Simulation summary

4H-silicon carbide (P63mc), Ti interstitial defect, 4H polytype, charge state +2, spin S = 2/2; DFT-HSE06 (remark: from a small supercell, whose images affect the defect strongly); Ti-C bond length (3 nearest C atoms) 2.08 Å; harmonic titanium–carbon stretch constant for the 3 closest carbon atoms 10.5 eV/Å²; Ti-Si bond length (3 nearest Si atoms) 2.21 Å; harmonic titanium–silicon stretch constant for the 3 closest silicon atoms 15.4 eV/Å²; interatomic distance r between Ti and its 4th–6th closest C atoms 2.34 Å; bond-stretching force constant k between Ti and its 4th through 6th closest C atoms 3.2 eV/Å²